Compound	Symmetry	Method	Magnetic moment per atom [μB per atom]
Zn10Ti19O48	C2	HSE06	0.00